DFT results

BaSrCaB2O6 [Cm]; SevenNet-0 (machine-learned potential); volume: 13.7 Å³ per atom
LiIrGa2 [Fm-3m]; AM05; formation energy: -0.50 eV per atom